DFT results

Task: estimate the r2SCAN result for MoPt3 in Pmmn.
Answer: density 18.61 g/cm³, energy above competing phases 18 meV/atom, cohesive energy 5.97 eV/atom and states at Fermi level 0.71 per eV per atom

Q: What does RPBE give for the (001) surface of TiTa6WP8 in Cmm2 (remark: on the TiW side of (001), with the saddle 0.34 eV below the gas)?
A: The barrier to splitting gaseous N2 in RPBE is 0.00 eV.

Q: What does r²SCAN+U give for rhombohedral KMn2P3O12 in R-3, No. 148?
A: The shear modulus is 70 GPa and the Young's modulus is 161 GPa.

Q: What does r2SCAN give for orthorhombic NiScEr in Pmc21, No. 26?
A: The volume is 20.4 Å³/atom.

Q: What does LDA give for rhombohedral La2SbTe in R-3m, No. 166?
A: The surface energy of the lowest termination of the easiest face is 0.60 J/m² and the work function of the lowest termination of the easiest face is 3.32 eV.

Q: What does r²SCAN+rVV10 give for tetragonal TiHg2Te4 in I-4, No. 82?
A: The shear modulus is 11 GPa and the Young's modulus is 28 GPa.

Q: What does r2SCAN give for cubic Ni7H8 in Fm-3m, No. 225?
A: The magnetic moment is 0.00 μB/atom.

Task: estimate the r2SCAN result for monoclinic TaAcO4 in C2/c, No. 15.
Answer: formation energy -3.51 eV/atom

Q: What does r2SCAN give for triclinic Hf5Mg2O12 in P1, No. 1?
A: The volume is 11.4 Å³/atom.

Q: What does r2SCAN give for cubic AuPdTi6 in F4132, No. 210 (remark: the magnetic order is undecided)?
A: The magnetic moment is 0.00 μB/atom.

Q: What does r2SCAN give for rhombohedral Zr2ScN2 in R-3m, No. 166?
A: The formation energy is -1.65 eV/atom.

Task: estimate the r2SCAN result for a neutral N vacancy in Ca4SiN4 in P-1 (N-rich).
Answer: formation energy 3.67 eV